Simulation summary

Experiment gives ThN (Fm-3m) a Debye temperature of 284 K (calorimetric). With r²SCAN, we obtain for rock-salt thorium mononitride [Fm3̄m] (remark: metallic, and in good metals electrons carry most of the heat) an electronic thermal conductivity κ_e at 300 K estimated using the Wiedemann-Franz law of 35 W/m·K, a bulk/shear modulus ratio of 2.04, a longitudinal elastic wave velocity (v_l) of 5.11 km/s, a sound velocity v_T (shear mode) of 2.78 km/s, an average sound velocity of 3.10 km/s, a θ_Debye of 357 K and a minimum lattice thermal conductivity κ_min of 0.89 W/m·K.

Calculations on Cs4AuI2Br [P2/m] with r2SCAN+rVV10 yield an average atomic basin volume of cesium from Bader analysis of 41.5 Å3, an average atomic basin volume of gold from Bader analysis of 52.5 Å3, an average atomic basin volume of iodine from Bader analysis of 63.0 Å3 and an average atomic basin volume of bromine from Bader analysis of 49.2 Å3.

With r²SCAN, we obtain for La3Zn7Ga4 [C2/m] an interband ε_2 at 3 eV of 15 and an interband ε_2 at 5 eV of 7.4.

With r2SCAN+U, we obtain for monoclinic HfMoO₄ [C2/m] an effective electron mass at 36° to the ab-plane normal of 1.4 m₀, an electron effective mass along b of 3.3 m₀ and an effective mass of electrons at an angle of 36° to the crystallographic a axis of 10 m₀.

Calculations on triclinic BaAg₂Te₂Se₆ [P1̄] with r2SCAN+rVV10 yield a d_NN(Te–Se) of 2.58 angstrom, a d_NN(Ag–Se) of 2.63 angstrom and a d_NN(Ba–Se) of 3.23 angstrom.

Calculations on Sc3CoAu [Fmmm] with r²SCAN yield a bare plasma frequency ω_pl of 2.38 eV, an rms electron group velocity at E_F of 2.58 ×10⁵ m/s, a product of electrical resistivity ρ and carrier mean free path λ of 24.3 ×10⁻¹⁶ Ω m², a smallest intraband plasma frequency of 1.82 eV, a Drude plasma energy (maximum over directions) of 2.79 eV and a resistivity scaling figure of merit ρλ for the best axis of 20.9 ×10⁻¹⁶ Ω m².

With r²SCAN, we obtain for tetragonal Y₂Ir₃PtSi₄ [P4̄m2] an interband ε_2 at 0.5 eV of 43, an interband ε_2 at 0.75 eV of 45, an interband ε_2 at 1 eV of 45, an interband ε_2 at 1.25 eV of 30, an interband ε_2 at 1.5 eV of 21 and an interband ε_2 at 2 eV of 16.

With r²SCAN, we obtain for tetragonal Pd₇Ga₂Sn [I4/mmm] a Pd 4d electron count per atom (filled states) of 9.3, a band center ε_4d − E_F of occupied Pd states of -2.93 eV, a Ga 4s electron count per atom (filled states) of 1.2, a band center ε_4s − E_F of occupied Ga states of -7.03 eV, a Ga 4p electron count per atom (filled states) of 2.1 and a band center ε_4p − E_F of occupied Ga states of -3.43 eV.